First-principles data

one O atom on free-standing monolayer 1H-MoS2 with two S vacancies, one in each face and as close as they can be
functional: RPBE-D3(0) on r2SCAN+rVV10 geometries
remark: r2SCAN+rVV10 missed the one such barrier measured; bonds of the sheet break open; only between two bound sites, not for getting free; assumes that the spin changes freely; leaving the opening costs more; partly strain, at r2SCAN+rVV10's lattice constant
barrier to pass through the sheet from where it lands: 1.37 eV

wurtzite CdSe (P63mc) with Cl on 1.39% of the Se sites (2.4×10²⁰ cm⁻³), periodic array of neutral dopants, at the undoped r2SCAN+rVV10 lattice, no spin-orbit coupling
functional: TASK on r2SCAN geometries
remark: not checked against measurements
number of free electrons per dopant: 1

substitutional Si on Mo sites at the MoSi2(110)/TaN(0001) interface (tetragonal MoSi2, Ta-terminated WC-type TaN), antisite occupying an Mo site 1.0 Å from the interface plane, one per 0.71 nm², surface cells matched 4:9, rotated by 0.1°, TaN strained 2.8% and 2.5%
functional: DFT (r2SCAN)
remark: not checked against measurements; an idealized interface, with no sites tried inside the TaN
segregation energy from a substitutional site in bulk MoSi2 (negative if bound): -1.98 eV

luzonite Ga3AlAs4 (space group P-43m), Re-on-Ga substitution, ordered phase of the alloy
functional: hybrid DFT (HSE06)
zero phonon line (electron capture at charge +1): 1.24 eV
relaxation energy (electron capture at charge +1): 0.07 eV
emission peak if radiative (electron capture at charge +1): 1.17 eV
emission width at 300 K (electron capture at charge +1): 0.14 eV

NiCp(NO) adsorbed on Ni-terminated δ-Ni2Si(100) (axes b < a < c) precovered with 2.9 N(CH3)2 per nm², A = 1.05 nm²
functional: rev-vdW-DF2
remark: this method missed its lab check on clean surfaces; the layer rearranges into a higher form than its reference, and a lower one may exist; an adsorbate's ring lies on the surface, and has nearly left its metal
adsorption energy (negative if bound): -2.20 eV
change in adsorption energy from the clean surface (positive if weaker): 0.74 eV

Pd diffusion along the coincidence interface of Cu(111) with Ru(0001), matched at 13:12 surface cells, rotated by 16.1°, Ru strained by -2.7% and -2.7%
functional: DFT (r2SCAN)
remark: this method missed its lab check; an idealized interface
energy of the substitutional Pd above the most stable state of Pd there: 0.00 eV
energy of the pair of substitutional Pd and a vacancy on Cu sites above the most stable state of Pd there: 0.82 eV

wurtzite Al0.67Sc0.33N(0001) thin-film capacitor with its top and bottom Pt(111) electrodes shorted together, thickness 8 cation planes, zigzag-ordered alloy, fcc Pt electrode strained to the film, abrupt single-domain model, top-interface electrode layer adjacent to the film made entirely of Al, polarization oriented toward the top interface
functional: TASK on r2SCAN+rVV10 geometries
remark: the same calculation in HSE06 missed its lab check; an electrode reconstructed
electron barrier (interface that the polarization points away from): 2.25 eV
electron barrier (interface that the polarization points toward): 1.77 eV
hole barrier (interface that the polarization points away from): 1.60 eV
hole barrier (interface that the polarization points toward): 2.07 eV

interstitial Co in amorphous Nb2O5, charge state +2, averaged over cells
functional: r2SCAN+rVV10 on r2SCAN geometries
remark: not checked against measurements; a learned potential made the glass
barrier to migrate 10 Å from its lowest site: 1.39 eV

Co(CO)4 adsorbed on (110)-oriented, Al/Co-terminated CoAl after prior adsorption of 2.2 CH3CH(CH2)CH3 per nm², A = 0.91 nm²
functional: rev-vdW-DF2
remark: it may split as it lands
net Bader charge on the adsorbate: -1.23 e
work function change on adsorption: 0.89 eV
highest harmonic wavenumber of the adsorbate: 1969 cm-1

the reaction Ti(N(CH3)2)4(g) + 3 AlH3(N(CH3)3)(g) → Al3Ti(s) + 3 N(CH3)3(g) + 4 CH3NCH2(g) + 13/2 H2(g)
functional: RPBE//rev-vdW-DF2
remark: this method missed its lab check, putting depositions too far uphill
electronic reaction energy: 3.37 eV
reaction free energy with each gas at 1 bar (200 °C): -3.33 eV
reaction free energy with each gas at 1 bar (300 °C): -4.54 eV
reaction free energy with each gas at 1 bar (400 °C): -5.77 eV

perovskite compound KTaO3, (111)-oriented film under -2% biaxial strain, space group R-3m, pseudocubic axes with a ≤ b ≤ c, single domain, 0 K, constant strain
functional: DFT (LDA)
remark: the same calculation in r2SCAN+rVV10 missed its lab check; the soft mode is very sensitive to the pseudopotentials
lowest principal static permittivity: 96.2
middle principal static permittivity: 96.2
highest principal static permittivity: 133

amorphous In-Ga-Zn-O (In:Ga:Zn = 3:2:1), O atom (bonded to 1 In and 2 Ga at 1.87 to 2.11 Å), sample 5, generated by quenching, no defect introduced
functional: DFT (r2SCAN)
remark: such values missed their lab check; a learned potential made the glass
quadrupole coupling C_Q of ¹⁷O: 5.67 MHz
field-gradient asymmetry η: 0.76

gaseous WHEt5, name: pentaethylhydridotungsten
functional: ωB97M-V without VV10//ωB97X-D3(BJ)
remark: not checked against measurements
mean static electronic polarizability: 26.6 Å³

MoOCl3 + Zn(C2H5)2 → MoO(C2H5)Cl2 + Zn(C2H5)Cl (gas-phase ligand exchange)
functional: PBE0-D3(BJ)//ωB97X-D3(BJ)
remark: not checked against measurements
reaction enthalpy at 298 K: -85.5 kJ/mol

diamond-cubic Ge (space group Fd-3m), Ga on Ge's site next to a vacancy of Ge, in its lowest form at each charge
functional: hybrid DFT (HSE06)
remark: the spin is unsure
transition level above valence band (-1/-2): 0.44 eV
pressure coefficient of the transition level's height above the valence band (-1/-2): -7 meV/GPa
pressure coefficient of the transition level's depth below the conduction band (-1/-2): 57 meV/GPa

bulk CdTe (F-43m) in which 3.12% of the tellurium sites are occupied by bromine (impurity density 4.5×10²⁰ cm⁻³), neutral dopants in a periodic supercell, lattice constants fixed at the undoped r2SCAN+rVV10 values, without SOC
functional: TASK on r2SCAN geometries
remark: not checked against measurements; the sampled k-points may miss some valleys
Fermi level above the conduction band edge (undoped host with as many electrons in jellium): 0.888 eV

tetragonal zirconium(IV) silicate (space group I4_1/amd), Y–La defect pair (Y(Zr)–La(Zr)), charge 0, spin 1, about C1 symmetry, nucleus: Si with 4 O at 1.60 to 1.62 Å, 6.5 Å from the atom with the most spin
functional: r2SCAN on HSE06 geometries
remark: the defect's images may have set the spin's place; the isotropic part lacks core polarization
isotropic ²⁹Si hyperfine coupling a: 12.9 MHz
axial ²⁹Si hyperfine coupling b (A∥ = a + 2b): -0.02 MHz

(0001) face of wurtzite-structure ZnO after hydroxylation, carrying 5.6 OH bridges per nm², surface Zn atom (bonded to 3 O, and to N of the adsorbate; 1.3 Å below the adsorbate-free surface's top heavy atom) beside intact adsorbed HNMe2, coverage = 0.92/nm2
functional: r2SCAN ΔSCF on r2SCAN+rVV10 geometries
remark: the slab has an unscreened polarization field; the slab's own field lowers the top's lines by roughly 0.2 eV against the substrate's; its calibration, in a metal, may not carry over; a bond of the surface opens
core-level Zn 2p3/2 binding energy (from the vacuum level of the adsorbate-free surface, calibrated to one measured line): 1024.28 eV

SrHfO3 perovskite containing 1 hafnium vacancy and 2 oxygen vacancies per 8 formula units, most stable configuration found, fully relaxed, P1 symmetry, pseudocubic a ≤ b ≤ c
functional: DFT (LDA)
remark: the same calculation in r2SCAN+rVV10 missed its lab check
soft-mode frequency along b: 54 cm-1
soft-mode share of the ionic permittivity along a: 0.09

single Nb atom adsorbed on Pd(111)
functional: DFT-PBEsol
remark: the same calculation in r2SCAN+rVV10 missed its lab check on barriers
hopping diffusion barrier in the easiest direction: 0.106 eV

hydroxylated α-cristobalite SiO2(101) (single silanols, 4.9 OH/nm²), reaction La-O-H* + TiCl4 → La-O-TiCl3* + HCl (next cycle's ligand exchange; following O-H* + LaCp3 → O-La(C5H5)2* + CpH and then O-La(C5H5)2* + H2O → O-La(C5H5)(OH)* + CpH and then O-La(C5H5)(OH)* + H2O → O-La(OH)2* + CpH; the grafted La is bonded to two O and two OH of the surface), simulation cell of area 1.63 nm²
functional: HSE06-D3(BJ)//r2SCAN+rVV10
remark: the starting surface has a lower form
lowest unoccupied level of the slab (after the step, with any gaseous product gone, relative to vacuum): -3.38 eV

MgF2 (110), ligand transfer F* + Ga(NMe2)3 → NMe2* + GaF(NMe2)2, which hands NMe2 to a top Mg atom (originally bonded to 5 F), cell area 1.58 nm²
functional: ωB97M-V//r2SCAN+rVV10
remark: not checked against measurements
adsorption energy before reaction (negative if bound): -2.30 eV
reaction energy (from the separated reactants to the separated products): 1.72 eV
reaction energy (from the separated reactants to the adsorbed products, before desorption): -0.49 eV
desorption energy of the gaseous product: 2.21 eV

GaN(0001) with 3 Cl per 4 outermost Ga atoms, ligand transfer Cl* + Hacac → acac* + HCl, which hands acac to a top Ga atom (originally bonded to 3 N and 2 Cl), cell area 1.05 nm²
functional: ωB97M-V//r2SCAN+rVV10
remark: not checked against measurements; includes a rearrangement after desorption; other bonds change too; the polar slab has an unscreened field
desorption energy of the gaseous product: -0.31 eV

Sb4 cluster adsorbed on clean RuAl(110), minimum-energy piled-up or vertical arrangement
functional: DFT-PBEsol
shortest Sb-Sb distance within the cluster: 2.84 Å
shortest distance to a surface Ru atom: 2.56 Å
net Bader charge on the cluster: 0.01 e
net Hirshfeld spin moment on the cluster: 0.0 μB
adhesion energy against the free cluster frozen in this shape (positive if bound): 8.16 eV

clean TiO2(110) (rutile), ligand transfer O* + Hhfac → O-H* + hfac*, which hands hfac to a top Ti atom (originally bonded to 5 O), cell area 1.15 nm²
functional: transition-state theory on HSE06-D3(BJ)//r2SCAN+rVV10
remark: not checked against measurements; sensitive to the slab's thickness
log10 of the rate constant of crossing the barrier in s⁻¹ (from the adsorbed state, 150 °C): 10.2
log10 of the rate constant of crossing the barrier in s⁻¹ (from the adsorbed state, 250 °C): 10.7
log10 of the rate constant of crossing the barrier in s⁻¹ (from the adsorbed state, 350 °C): 11.1

non-crystalline In-Ga oxide of metal composition In:Ga = 1:1, Ga atom (bonded to 4 O at 1.82 to 2.01 Å), sample 7, generated by quenching, no defect introduced
functional: HSE06 on r2SCAN geometries
remark: such values missed their lab check; a learned potential made the glass
quadrupole coupling C_Q of ⁷¹Ga: 24.8 MHz

interstitial H near the interfaces of HfO2 on an interfacial SiO2 layer on Si(110), 0.6 Å into the Si from interface 1, the upper (110) face of Si against SiO2, bonded to 1 Si at charge +1, bonded to 1 Si at charge -1, Fermi level at the VBM of Si, against H2 molecules
functional: hybrid DFT (HSE06)
remark: one site in one model; its depth differs with its charge; not checked against measurements
formation energy (charge -1): 2.10 eV

4H-carborundum, O–Sc defect pair (O(i)–Sc(Si)), 4H polytype, charge 0, spin 1/2, on the quasi-cubic site of Si, about Cs symmetry, nucleus: Si with 4 C at 1.83 to 1.88 Å, 1.83 Å from the atom with the most spin, mean of 2 alike
functional: PBEsol on HSE06 geometries
net spin on the atom (in its Voronoi cell): 0.009 electrons

additional F atom in a-Ta75Si25, 1 cell, minimum-energy site, neighbor distances d(Ta) = 2.06, 2.18, 2.21, 2.25 Å, excl. ZPE
functional: PBEsol on rescaled r2SCAN geometries
remark: not checked against measurements; a most stable site has a host atom moved to another place, and a lower one may have been missed; a learned potential made the glass
solution energy at the most stable site (per atom, from F2 gas): -2.40 eV

adsorbate-free Ta(110) surface, ordered monolayer of the phosphonic acid C10H6F17O3P (R-PO(OH)2 → RPO3H* + ½ H2, R = 1H,1H,2H,2H-perfluorodecyl)
functional: r2SCAN+rVV10 on rev-vdW-DF2 geometries
remark: not checked against measurements; a small difference, which magnifies errors
reaction energy per added molecule (on going from 2.61 to 3.26 per nm², negative if favourable): -3.9 eV
reaction energy per added molecule (on going from 3.26 to 3.72 per nm², negative if favourable): -3.0 eV

amorphous In2O3, O atom (bonded to 4 In at 2.06 to 2.59 Å), sample 5, generated by quenching, no defect introduced
functional: DFT (r2SCAN)
remark: such values missed their lab check; a learned potential made the glass
quadrupole coupling C_Q of ¹⁷O: -2.36 MHz
field-gradient asymmetry η: 0.71

additional C atom in a-Ru72B28, single supercell, most stable site, Ru neighbour distances 1.97, 2.00, 2.03, 2.03, 2.11 Å
functional: DFT (r2SCAN)
remark: a most stable site has a host atom moved to another place, and a lower one may have been missed; a learned potential made the glass
vibrational frequency of C in the fixed host (lowest of three modes): 409 cm⁻¹
vibrational frequency of C in the fixed host (middle of three modes): 570 cm⁻¹
vibrational frequency of C in the fixed host (highest of three modes): 686 cm⁻¹